DFT results

W(110) (clean surface), tetrakis(dimethylamido)hafnium adsorbed on a full inhibitor layer of acetylacetone (enol) (bound by Hacac → C5H7O2* + ½ H2; 2.7 per nm²), 1.48 nm² cell / optB88-vdW//r2SCAN+rVV10 (remark: not checked against measurements) / E_ads of the molecule (negative = bound): -0.93 eV
amorphous Al₂O₃ with 7.2×10¹⁴ OH/cm², MoCl5 adsorbed on a full inhibitor layer of isopropanol (bound by iPrOH + OH* → C3H7O* + H2O; 3.6 per nm²), less one molecule per cell,, 1.11 nm² cell / optB88-vdW//r2SCAN+rVV10 (remark: not checked against measurements; one patch of a glass that a learned potential made; the slab has a lower form) / E_ads of the molecule (negative = bound): -1.11 eV
methylated a-SiO₂ slab modeling SiOCH, bearing 2.8 Si-CH₃ groups and 1.4 OH groups per nm², H2O adsorbed on a full inhibitor layer of butylphosphonic acid (bound by BuPO3H2 + OH* → PC4H10O3* + H2O; 0.7 per nm²), 1.45 nm² cell / r2SCAN+rVV10 (remark: this method missed its lab check on layers' densities and losses; one patch of a glass that a learned potential made; the slab may have a lower form) / E_ads of the molecule (negative = bound): -0.56 eV
amorphous HfO₂ with 6.7×10¹⁴ OH/cm², tetrakis(dimethylamido)hafnium adsorbed on a full inhibitor layer of methanethiol (bound by MeSH + OH* → CH3S* + H2O; 3.3 per nm²), 1.19 nm² cell / r2SCAN+rVV10 (remark: not checked against measurements; one patch of a glass that a learned potential made) / E_ads of the molecule (negative = bound): -1.10 eV
amorphous Si₃N₄ surface with 4.3 NH₂ nm⁻² and 4.3 NH nm⁻², MoO2Cl2 adsorbed on a full inhibitor layer of methanesulfonic acid (bound by MeSO3H + NH2* → CH3SO3* + NH3; 3.4 per nm²), 1.16 nm² cell / optB88-vdW//r2SCAN+rVV10 (remark: not checked against measurements; one patch of a glass that a learned potential made; the slab has a lower form) / E_ads of the molecule (negative = bound): -0.81 eV
TiN(111) with NH adsorbed at full coverage in the would-be N positions of the next layer, Mo(CO)6 adsorbed, 0.93 nm² cell / rev-vdW-DF2//r2SCAN+rVV10 (remark: not checked against measurements) / E_ads of the molecule (negative = bound): -0.36 eV
hydroxylated monoclinic ZrO2(-111), with 4.5 bridging OH per nm², MoO2Cl2 adsorbed on a full inhibitor layer of acetic acid (bound by AcOH + OH* → C2H3O2* + H2O; 4.5 per nm²), 1.33 nm² cell / optB88-vdW//r2SCAN+rVV10 (remark: not checked against measurements; includes a rearrangement of the surface) / E_ads of the molecule (negative = bound): -1.61 eV
bare Ru(0001), dicarbonyl(cyclopentadienyl)(ethyl)ruthenium adsorbed on a full inhibitor layer of butanethiol (bound by BuSH → C4H9S* + ½ H2; 5.7 per nm²), 1.57 nm² cell / rev-vdW-DF2//r2SCAN+rVV10 (remark: not checked against measurements) / E_ads of the molecule (negative = bound): -0.30 eV